compound  system  method  remark  result
Y-substituted wurtzite GaN (33.3% cation-site substitution)  (0001) film at +3% biaxial strain, one quasi-random Ga32Y16N48 cell, uniform polarization reversal through the layered hexagonal structure  LDA  -  spontaneous polarization (half the charge switched along c) 91.2 μC/cm²
breaking of the Si-O bond in a cluster model of SiO2, Si(OH)F2-OSiH3, on reaction with H2SO4 in the aqueous phase  3 further explicit waters, etchant at 1 mol/L, its parts already together, associative path  r²SCAN-D4/SMD//B3LYP-D4  this method missed its lab check  Gibbs energy barrier at 25 °C (largest rise from the reactants or any minimum reached first) 67.8 kJ/mol; log10 of the Eyring rate per bond in s⁻¹ (25 °C, 1 mol/L of preassociated etchant) 0.9